Formula & Symmetry & Case & Functional & Remark & Result \\
\hline
α-cristobalite SiO$_2$(101) slab bearing 4.9 single silanols (≡Si-OH) per square nanometer of surface & - & band of the Si-O stretch of OH bonded to Si (mixed with the bend of OH bonded to Si; motion of the slab's own bonds; 9 modes per cell) at the reacting site before the step O-SiMe3* + AlCl3 → O-AlCl2* + SiMe3Cl (earlier: SiMe3(NMe2) binds at O-H and loses NMe2 as HNMe2), slab model with a cell area of 1.6 nm² & r²SCAN+rVV10 & such values missed their lab check in r2SCAN+rVV10 & lowest harmonic normal-mode frequency within the band 889 cm-1; max. harmonic freq. in the band 975 cm-1; harmonic wavenumber ν̃ probed by a surface-normal electric field 933 cm-1; harmonic wavenumber ν̃ probed by an in-plane electric field 912 cm-1 \\
H-decorated V_Si near the Si$_3$N$_4$/Si(001) interface & - & 3.8 Å on the silicon side of interface no. 1 & HSE06 & one site in one model; the defect moves or rebonds away from this site; includes a wider rearrangement of the stack; not checked against measurements & binding energy with respect to the hydrogen interstitial 8.5 Å deep in the silicon (positive when bound) for a Fermi level at the silicon conduction band edge 1.19 eV \\
RuCp2 adsorbed on Ru(10-15) precovered with 8.9 CO per nm² & - & periodic surface cell of 1.69 square nanometres & RPBE//rev-vdW-DF2 & the same calculation in rev-vdW-DF2 missed its lab check on clean surfaces; an adsorbate's ring lies on the surface, and has nearly left its metal; an adsorbed state may be short-lived & ΔΔE_ads vs. clean surface (positive = weaker binding) 3.44 eV \\
zinc-blende-type ZnS alloyed with Mg at a cation fraction of 16.7% & - & relaxed lattice parameters and positions (zero stress), one Zn$_{40}$Mg$_8$S$_{48}$ SQS, no configurational averaging & HSE06 on r²SCAN+rVV10 geometries & this method missed its lab check & calculated E$_g$ (counting any defect levels) 3.58 eV \\
beta-silicon nitride & No. 176 & v$_{\mathrm{N}}$–C$_{\mathrm{Si}}$ pair, N site surrounded by 3 Si atoms averaging 1.74 Å away, m$_{tot}$(q = -1) = 0 μB, m$_{tot}$(q = -2) = 1 μB, q = -2 not in its ground-state configuration & DD-r²SCAN & such values missed their lab check & vertical electron photoionization energy of the defect in charge state -2 1.95 eV; photon energy of vertical emission on hole capture at charge -2, if radiative 5.00 eV; vertical optical transition energy for hole ionization at q = -1 6.93 eV \\
amorphous In-Zn mixed oxide with a molar In-to-Zn ratio of 5:1 & - & O atom (neighbours In at 2.08 Å (which has 4 O), In at 2.22 Å (6 O), In at 2.35 Å (6 O), In at 2.35 Å (6 O); 3.2 Å from the defect) at an O vacancy holding one H (charge 0; as H on metal; the missing O was bonded to 3 In; nearest metals In at 2.1 Å, In at 2.1 Å, In at 2.2 Å, In at 3.1 Å and Zn at 3.5 Å) & HSE06 on r²SCAN geometries & not checked against measurements; a learned potential made the glass; the structure isn't a minimum in HSE06; it may ionize in a larger cell; this form is never the stable one in HSE06 & isotropic hyperfine interaction constant of the ¹⁷O nucleus -42.9 MHz; ¹⁷O hyperfine coupling A$_{xx}$ (smallest-magnitude principal value) -30.6 MHz; intermediate-magnitude principal component of the oxygen-17 hyperfine interaction -30.7 MHz; oxygen-17 principal hyperfine parameter A of largest magnitude -67.5 MHz \\
OsAl & No. 221 & unsupported Ø 1.21 nm nanowire with [110] axial orientation, made, modeled as a periodic Al$_{18}$Os$_{18}$ cell of 36 atoms & PBEsol on rescaled r²SCAN geometries & functionals differ widely on its moments & DOS at E$_F$ 0.925 states/(eV atom) \\
amorphous mixed oxide of indium, gallium and zinc in the atomic proportions 2:3:1 & - & Zn atom (bonded to 4 O; 2.16 Å from the defect) at an O vacancy (charge +2; the missing O was bonded to 2 Ga and 1 Zn; nearest metals Zn at 2.2 Å, In at 2.5 Å, Ga at 2.7 Å, Ga at 3.0 Å and Zn at 3.2 Å) & r²SCAN & not checked against measurements; a learned potential made the glass; without the cell's charged background, about 0.2 eV higher per unit of positive charge; with the core hole its sign may differ & ΔE$_B$(Zn 1s, initial state) with respect to the pristine-film Zn average 0.34 eV; initial-state chemical shift of the Zn 1s XPS binding energy from the same atom's defect-free value 0.33 eV \\
interstitial H in amorphous Ga-Zn oxide (Ga:Zn = 2:1) & - & 168-atom sample no. 7 & HSE06 (relaxed in HSE06) + transition-state theory with r²SCAN prefactors & a learned potential made the glass; the activation energy is too high, to judge by measurements & log D (base 10, D in cm²/s) at 100 °C with E$_F$ pinned at the CBM and trapping in the -1 charge state -15.6; log D (base 10, D in cm²/s) at 200 °C with E$_F$ pinned at the CBM and trapping in the -1 charge state -12.9; log D (base 10, D in cm²/s) at 300 °C with E$_F$ pinned at the CBM and trapping in the -1 charge state -11.1; log D (base 10, D in cm²/s) at 400 °C with E$_F$ pinned at the CBM and trapping in the -1 charge state -9.8 \\
diamond cubic silicon & No. 227 & Bi$_{\mathrm{Si}}$–Au$_{\mathrm{Si}}$ pair, spin-polarized, total moment 3 μB at charge state +1 and 2 μB at charge state 0, not the lowest-energy structure but a metastable one at charge state 0 & r²SCAN & the spin is unsure; a lower electronic state was found; such values missed their lab check & reorganisation energy λ for q = +1, starting at the q = 0 equilibrium geometry 0.08 eV; S$_{HR}$ in charge state +1, from the geometry of charge state 0 6.7; ħω_eff, charge state q = +1, along the +1/0 configuration coordinate 11 meV; reorganisation energy λ for q = 0, starting at the q = +1 equilibrium geometry 0.07 eV; S$_{HR}$ in charge state 0, from the geometry of charge state +1 6.6; ħω_eff, charge state q = 0, along the +1/0 configuration coordinate 11 meV \\
the reaction RhCp(CO)2* + H* → Rh(CO)2* + CpH* on Rh(100) & - & - & optB88-vdW//rev-vdW-DF2 & the same calculation in rev-vdW-DF2 missed its lab check; an adsorbate's ring lies on the surface, and has nearly left its metal; the saddle is only one stage's, and another may be higher; DFT didn't follow the whole path & activation energy relative to the separately adsorbed reactants 1.00 eV \\
gaseous InOBr & - & name: bromooxoindium & G0W0@ωB97X-D3(BJ)//ωB97X-D3(BJ) & not checked against measurements & ionisation energy of occupied level 8, counted from the highest, degenerate levels grouped 28.1 eV \\
diffusion of the pair of substitutional Ti and a vacancy on Si sites in bulk C11b WSi2 & - & - & PBEsol & not checked against measurements & migration energy 1.24 eV \\
amorphous mixed oxide of indium, gallium and zinc in the atomic proportions 2:1:3 & - & Zn atom (bonded to 5 O; 3.73 Å from the defect) at an O vacancy with one H 3.6 Å away (charge -1; as H on metal; the missing O was bonded to 1 In, 2 Ga and 1 Zn; the metals nearest to the vacant site are Ga at 1.3 Å, In at 1.7 Å, Zn at 2.7 Å, Ga at 3.1 Å and Zn at 3.3 Å) & LAK on r²SCAN geometries & such values missed their lab check; a learned potential made the glass; metals trap two of the electrons, and in HSE06 such forms are almost never as stable as charge +1 & ⁶⁷Zn quadrupole coupling constant (C_Q) 15.3 MHz \\
tungsten carbide (WC) & No. 187 & unsupported (11-20) film with a thickness of 3.06 nm, made, 21-layer slab & r²SCAN & this method missed its lab check on elements' work functions; magnetic here, unlike the bulk, perhaps spuriously & work function Φ 4.79 eV \\
a-La$_2$O$_3$ & - & reaction La-O + NH3 → La-NH2 + H-O of one molecule with one La-O bond, one typical site: 2.46 Å bond, attacked La with 7 O neighbors, leaving O with 4 La neighbors, angles to the bond 104°, 106° and 135° & r²SCAN+rVV10 & this method missed its lab check on reaction energies; a learned potential made the glass; other bonds change too; the search is unsure in glasses with a metal; the attacked bond doesn't fully break; includes a lasting rearrangement of the glass & E(product) − E(empty glass) − E(free molecule) 0.23 eV \\
a-TiSi$_2$O$_6$ & - & reaction Si-O + NH3 → Si-NH2 + H-O of one molecule with one Si-O bond, single site picked for low TS energy, d(Si–O) = 1.66 Å, attacked Si coordination 4 O, leaving O coordination 1 Si + 1 Ti, ∠Si–O–Ti = 142° & r²SCAN on r²SCAN+rVV10 geometries & the same calculation in r2SCAN+rVV10 missed its lab check on reaction energies; a learned potential made the glass; other bonds change too; the search is unsure in glasses with a metal; counted from a lower form of the glass & E(product) − E(empty glass) − E(free molecule) 0.01 eV \\
SiH2I2 adsorbed on Si-terminated Mo3Si(110) precovered with 8.9 Si per nm² & - & 1.35 nm² cell & r²SCAN+rVV10//rev-vdW-DF2 & the same calculation in rev-vdW-DF2 missed its lab check on clean surfaces & energy of adsorption (negative = exothermic) -0.64 eV \\
the reaction Zr(cyclo[C(CH3)CHCCHCH])* → Zr* + cyclo[C(CH3)CHCCHCH]* on Al-terminated D023-ZrAl3(110) & - & - & rev-vdW-DF2 & - & r(Zr···C) of the scissile bond in the transition structure 3.55 angstrom; absolute value of the transition-state imaginary frequency, frozen slab 61 cm-1; net atomic Bader charges summed over the adsorbate in the transition state -0.95 e; zero-point energy contribution to the forward activation barrier -0.06 eV \\
adsorbate-free TiN(100) & - & band of the N-Si stretch of Si bonded to three C and N (mixed with the Ti-N stretch of N bonded to Si and five Ti; motion of the slab's own bonds; one mode per cell) at the reacting site after the step SiMe3Cl → SiMe3* + Cl*, slab model with a cell area of 1.2 nm² & PBEsol & such values missed their lab check in r2SCAN+rVV10; the product may have lower forms & vibrational frequency in the harmonic approximation 733 cm-1 \\
amorphous Ga-Zn mixed oxide with a molar Ga-to-Zn ratio of 5:1 & - & Ga atom (bonded to 4 O; to 5 O without the defect; 2.13 Å from the defect) at an O vacancy with one H 2.4 Å away (charge -1; as H on metal; the missing O was bonded to 2 Ga and 1 Zn; the metals nearest to the vacant site are Ga at 1.5 Å, Zn at 1.7 Å, Ga at 2.1 Å, Ga at 2.6 Å and Ga at 2.9 Å) & r²SCAN & not checked against measurements; a learned potential made the glass; metals trap two of the electrons; without the cell's charged background, about 0.2 eV higher per unit of positive charge; with the core hole its sign may differ & ΔE$_B$(Ga 1s, initial state) with respect to the pristine-film Ga average 0.44 eV; initial-state chemical shift of the Ga 1s XPS binding energy from the same atom's defect-free value 0.45 eV \\
amorphous In-Ga oxide (In:Ga = 1:2) & - & Ga atom (bonded to 4 O; to 5 O without the defect; 2.42 Å from the defect) at an O vacancy holding one H (charge +1; as H on metal; the missing O was bonded to 1 In and 2 Ga; nearest metals Ga at 1.7 Å, In at 2.2 Å, Ga at 2.4 Å, In at 3.2 Å and Ga at 3.6 Å) & LAK on r²SCAN geometries & such values missed their lab check; a learned potential made the glass & ⁷¹Ga NMR quadrupolar coupling parameter C_Q 18.8 MHz \\
the reaction Pt(acac)2* → Pt(CH3C(O)CHC(CH2)O)(acac)* + H* on Pt(111) & - & acac: acetylacetonate & optB88-vdW//rev-vdW-DF2 & this method puts whole depositions too far uphill & reaction energy relative to isolated adsorbed species, without coadsorbate interactions -0.18 eV \\
insertion channel of the gas-phase GeH$_2$ + SiH$_2$Cl$_2$ reaction leading to GeH$_3$SiHCl$_2$ & - & - & PBE0-D3(BJ)//ωB97X-D3(BJ) & the same calculation in ωB97M-V missed its lab check on activation energies; a lower saddle may exist & singlet TS enthalpy relative to isolated reactants (T = 298 K) -36.4 kJ/mol \\